Calculated properties

compound, space group, system, theory, remark, room-temperature resistivity [micro-ohm cm]
Mg2ScZn, P4mm, -, r²SCAN, -, 17
TaHfW3, I4mm, -, PBEsol, -, 10
IrPt3, Pm-3m, in the unit cell of IrRh3, PBEsol, -, 5
TiTaMo4, Cmmm, -, PBEsol, -, 6
Ti3Nb3Al2C4, P3m1, -, PBEsol, -, 37
Al3Si, Pm-3m, -, r²SCAN, -, 5
TiAgZnCd, P4mm, in the unit cell of TiAgZnIn, r²SCAN, -, 21
CdYZn4, P6/mmm, -, r²SCAN, -, 23
RuLiZn2, P4/mmm, -, r²SCAN, -, 7
MgZr3Ti2, P4/mmm, -, PBEsol, -, 63
TaW2Mo3, P4/mmm, -, PBEsol, -, 5
Zr2NbC3, I4/mmm, -, PBEsol, -, 21
Ta3VMo2, P4/mmm, -, PBEsol, -, 12
TiNiSi2, Pmn21, -, r²SCAN, -, 44
Rh2GeSb, Pmc2_1, -, PBEsol, -, 23
Hf2Nb2N3, Imm2, -, r²SCAN, -, 50
Rh2Cu, I4/mmm, in the unit cell of Au2Cu, PBEsol, -, 27
NbPdGe, P-62m, -, PBEsol, doubtful, 228
NbVP, P-62m, -, PBEsol, doubtful, 75
Mg4AlSn, P4/mmm, -, r²SCAN, -, 15
NbV2MoB4, Amm2, -, PBEsol, -, 12
ordered Zr2CTe0.5Se0.5, P-6m2, -, r²SCAN, -, 19
barium silicide, P6_3mc, -, r²SCAN, doubtful, 62
Ta2W4Ti, R-3m, -, PBEsol, -, 13